{"compound": "isolated neutral Al–Ir atom pair", "system": "lowest electronic state found, relative to the separate atoms", "method": "scalar-relativistic ωB97M-V", "remark": "not checked against measurements", "interatomic potential at 0.6 Å [eV]": 796.8, "interatomic potential at 0.7 Å [eV]": 469.9, "interatomic potential at 0.8 Å [eV]": 288.8}
{"compound": "isolated neutral Ti–Hf atom pair", "system": "lowest electronic state found, relative to the separate atoms", "method": "scalar-relativistic r²SCAN", "remark": "not checked against measurements", "interatomic potential at 0.7 Å [eV]": 619.7, "interatomic potential at 0.8 Å [eV]": 359.2, "interatomic potential at 0.9 Å [eV]": 211.4}
{"compound": "an isolated pair of neutral Co and Lu atoms", "system": "lowest electronic state found, relative to the separate atoms", "method": "scalar-relativistic r²SCAN", "remark": "not checked against measurements", "interatomic potential at 0.7 Å [eV]": 666.5, "interatomic potential at 0.8 Å [eV]": 365.9, "interatomic potential at 0.9 Å [eV]": 206.6}
{"compound": "isolated neutral Cl–Sr atom pair", "system": "lowest electronic state found, relative to the separate atoms", "method": "scalar-relativistic LDA", "remark": "not checked against measurements", "interatomic potential at 0.2 Å [eV]": 11729.0, "interatomic potential at 0.25 Å [eV]": 7174.3, "interatomic potential at 0.3 Å [eV]": 4680.8, "interatomic potential at 0.35 Å [eV]": 3236.9, "interatomic potential at 0.4 Å [eV]": 2336.9, "interatomic potential at 0.45 Å [eV]": 1692.3}